crystal  space group  case  method  remark  result
amorphous indium gallium zinc oxide with an atomic ratio of In:Ga:Zn = 3:2:1  -  Ga atom (neighbours O at 1.84, 1.84 and 1.88 Å; H at 1.59 Å; nearest metal Ga at 3.00 Å; 1.59 Å from the defect) at an O vacancy holding two H (charge 0; as two H on metals; the missing O was bonded to 2 In, 1 Ga and 1 Zn; nearest metals Zn at 1.9 Å, Ga at 2.1 Å, In at 2.5 Å, In at 3.1 Å and In at 3.6 Å)  r2SCAN  such values missed their lab check; a learned potential made the glass  ⁷¹Ga C_Q 25.5 MHz; asymmetry parameter η of the electric field gradient tensor 0.27
AsB  F-43m, no. 216  in tension along [110], other stresses relaxed  r2SCAN  -  separation of the boron–arsenic neighbours most extended by the load at 12.5% applied tensile strain 2.213 Å; separation of the boron–arsenic neighbours most extended by the load at 15% applied tensile strain 2.243 Å; separation of the boron–arsenic neighbours most extended by the load at 17.5% applied tensile strain 2.273 Å; separation of the boron–arsenic neighbours most extended by the load at 20% applied tensile strain 2.304 Å; separation of the boron–arsenic neighbours most extended by the load at 22.5% applied tensile strain 2.335 Å; separation of the boron–arsenic neighbours most extended by the load at 25% applied tensile strain 2.365 Å
aqueous [Ru(SO4)2(H2O)4]⁻  -  octahedral, doublet, ligand bound by 2 sulfuryl O; ligand, in any protonation state: sulfate  B3LYP-D4/C-PCM with no outer waters  -  bond length from Ru to the ligand's sulfuryl O 2.012 Å; d_min(Ru–OH2) 2.076 Å; longest Ru–OH2 bond length 2.102 Å
wet-etch step in which aqueous F⁻ breaks the Ge-Si bond of the SiGe cluster model Ge(GeH3)2(OH)-SiH3  -  3 further explicit waters, etchant at 1 mol/L, direct path with no adduct  ωB97M-V/C-PCM//B3LYP-D4  this method missed its lab check; ωB97M-V's barriers for Ge and SiGe are far above those from measured etch rates  Gibbs free energy barrier at 25 °C (largest rise from the reactants or any preceding minimum) 136.6 kJ/mol; log10 of the Eyring rate constant per bond (s⁻¹) at 25 °C and 1 M etchant -11.1
o-ZrO2 (Pca2₁, polar)  -  (001) film at +1% biaxial strain, single domain, axis 1 the long one and 3 along the polarization as counted from fluorite  PBEsol  not checked against measurements  elastic modulus C11 320 GPa; elastic modulus C22 366 GPa; elastic modulus C33 348 GPa; elastic modulus C23 116 GPa; elastic modulus C13 95 GPa; elastic modulus C12 117 GPa
rock salt GaN with Er on 4.17% of the cation sites  -  stress-free, one quasi-random Ga46Er2N48 cell  LDA  not checked against measurements  lattice constant a 4.215 Å
m-HfO2 (010) slab in vacuum (P21/c, 8 cation layers)  -  bare  HSE06 on r2SCAN+rVV10 geometries  not checked against measurements; the k-mesh can miss a band edge  IP (average of both sides) 9.05 eV; mean of the top- and bottom-surface EAs 3.60 eV; calculated energy band gap (counting any surface states) 5.5 eV
amorphous In-Ga-Zn oxide (In:Ga:Zn = 1:3:2)  -  O atom (bonded to 2 Ga and 1 Zn; 2.74 Å from the defect) at interstitial H (charge -1; as H on metal; nearest metals In at 1.8 Å, Zn at 2.0 Å, In at 2.8 Å, Ga at 2.9 Å and Zn at 3.2 Å)  r2SCAN  such values missed their lab check; a learned potential made the glass; usually not the lowest form at this charge  ¹⁷O C_Q -5.04 MHz; asymmetry parameter η of the electric field gradient tensor 0.73